Computed values

formula	symmetry	system	functional	result
In2PAs	P3m1	neutral As vacancy (site 3 of 4), 48-atom cell	DSH	calculated gap between filled and empty levels 0.000 eV; largest spin moment on one atom 0.073 μB
In4AlP4As	Imm2	Ru substituting for In (site 3 of 4), 1 in 20	HSE	calculated gap between filled and empty levels 0.697 eV; net spin moment of the cell 1 μB; largest spin moment on one atom 0.484 μB
Bi2MnSe4	I41/amd	neutral Se vacancy, 28-atom cell	r²SCAN	calculated gap between filled and empty levels 0.000 eV
GaNi5Se2	-	nanosheet	HSE	calculated gap between filled and empty levels 0.000 eV
BeO	P42/mnm	substitutional As on the O site, 1 in 16	LC-ωPBE	calculated gap between filled and empty levels 7.341 eV; net spin moment of the cell 1 μB; largest spin moment on one atom 0.393 μB
PdHfSi	Pnma	substitutional Ta on the Hf site, 1 in 16	HSE	calculated gap between filled and empty levels 0.000 eV
Zn3Ta2O8	C2/c	Pd substituting for Ta, 1 in 4	HSE	calculated gap between filled and empty levels 1.736 eV; net spin moment of the cell 1 μB; largest spin moment on one atom 0.732 μB
K2SrTa2O7	I4/mmm	F substituting for O (site 1 of 3), 1 in 14	DD-RSH-CAM	calculated gap between filled and empty levels 0.000 eV
Ti4SnTe8	R-3m	neutral N interstitial, 26-atom cell	HSE	calculated gap between filled and empty levels 0.055 eV; largest spin moment on one atom 0.946 μB
Al3Ga2In3As8	Cm	substitutional Sn on the Ga site (site 1 of 2), 1 in 6	HSE	calculated gap between filled and empty levels 0.000 eV
K2Cr3O10	P21/c	neutral O vacancy (site 4 of 10), 60-atom cell	HSE	calculated gap between filled and empty levels 1.805 eV; net spin moment of the cell 2 μB; largest spin moment on one atom 0.865 μB
Ga2B5P6Sb	R3m	neutral Ga vacancy (4-fold site), 42-atom cell	optPBE-vdW	calculated gap between filled and empty levels 0.000 eV
AgRuF6	P-31c	substitutional Fe on the Ru site, 1 in 6	HISS	calculated gap between filled and empty levels 0.909 eV; net spin moment of the cell 18 μB; largest spin moment on one atom 3.536 μB
VCsS2O8	P-3	neutral Li at an interstitial site, 36-atom cell	PBE0-1/3	calculated gap between filled and empty levels 0.986 eV; net spin moment of the cell 7 μB; largest spin moment on one atom 1.938 μB
Tl2PdF6	Fm-3m	substitutional Sn on the Tl site, 1 in 8	HSE	calculated gap between filled and empty levels 2.557 eV; net spin moment of the cell 1 μB; largest spin moment on one atom 0.644 μB
PdPtTi2Ge2	Pm	neutral Ge vacancy (site 6 of 8), 48-atom cell	HSEsol	calculated gap between filled and empty levels 0.187 eV